Crystal, Symmetry, Theory, Result
Al₄IrNiSc₂, Amm2, DFT (r2SCAN), number of 3p electrons per aluminum atom in filled states 2.4; EF-referenced center of mass of the occupied Al 3p partial DOS -3.18 eV
Pt₂Pd₃Mo₂, C2/m, DFT (r2SCAN), number of 4d electrons per molybdenum atom in filled states 5.1; EF-referenced center of mass of the occupied Mo 4d partial DOS -2.77 eV; number of 4d electrons per palladium atom in filled states 9.2; EF-referenced center of mass of the occupied Pd 4d partial DOS -3.32 eV; number of 5d electrons per platinum atom in filled states 8.9; EF-referenced center of mass of the occupied Pt 5d partial DOS -3.77 eV
ScCuSe₂, C2/m, DFT (r2SCAN), number of 3d electrons per copper atom in filled states 9.7; Cu 3d-band center vs. VBM (occupied states) -2.34 eV; number of 3d electrons per scandium atom in filled states 1.7; number of 4p electrons per selenium atom in filled states 4.8; Se 4p-band center vs. VBM (occupied states) -3.47 eV
SnIr₂Ba₂Si, P4mm, r²SCAN+rVV10, number of 5p electrons per barium atom in filled states 6.0; EF-referenced center of mass of the occupied Ba 5p partial DOS -14.09 eV; number of 5d electrons per iridium atom in filled states 8.2; EF-referenced center of mass of the occupied Ir 5d partial DOS -3.00 eV; number of 5s electrons per tin atom in filled states 1.6; EF-referenced center of mass of the occupied Sn 5s partial DOS -7.72 eV